Simulation summary

## SrNiO₃ (strontium nickelate) (P6₃mc, No. 186), (112̄0) slab, terminated by O over SrNiO, from the bulk band edges
r2SCAN+U results
EA: 4.65 eV

## Zn₂SeS (P4̄m2, No. 115), (001) slab, terminated by a half layer of Zn over Se, from the bulk band edges
r2SCAN meta-GGA results
EA: 3.47 eV

## MoSi₂O₆ (C2/c, No. 15), (100) slab, terminated by 2 O over Si, from the bulk band edges
r2SCAN+U results
EA: 4.76 eV

## La5MnOs3O16 (P-1), (010) surface, ending in O over O, O, La, LaOs, La, O, O, 2 O, O, 2 O and Os, from the bulk band edges
r2SCAN+U results
EA: 3.26 eV

## Lu2Si2O7 (P21/c), (010) surface, ending in O over O and Lu, from the bulk band edges
HSE06 hybrid DFT results
EA: 1.75 eV

## BeSiAsP (I2₁2₁2₁, No. 24), (001) slab, terminated by a half layer of As over BeSi, from the bulk band edges
HSE06 hybrid DFT results
EA: 4.49 eV

## nitratine (sodium nitrate) (R3̄c, No. 167), (101̄1) slab, terminated by a half layer of NaO₂ over NO, from the bulk band edges
r2SCAN meta-GGA results
EA: 2.99 eV

## Zn₃SeS₂ (Cc, No. 9), (010) slab, terminated by Zn₂SeS over Zn₂S₂, from the bulk band edges
HSE06 hybrid DFT results
EA: 3.57 eV

## IrSiSe (P2₁/c, No. 14), (001) slab, terminated by Se over Si, from the bulk band edges
HSE06 hybrid DFT results
EA: 4.11 eV

## Cr₄GeS₈ (F4̄3m, No. 216), (111) slab, terminated by Cr over 4 S, from the bulk band edges
r2SCAN meta-GGA results
EA: 4.34 eV

## MoSc₂O₆ (P4₂/mnm, No. 136), (101) slab, terminated by ScO over O, from the bulk band edges
r2SCAN meta-GGA results
EA: 4.95 eV

## Zn(N₃)₂ (zinc azide) (P2₁/c, No. 14), (011) slab, terminated by N (out of 3 N) over N, N, 2 N (out of 3 N) and N, from the bulk band edges
HSE06 hybrid DFT results
EA: 3.02 eV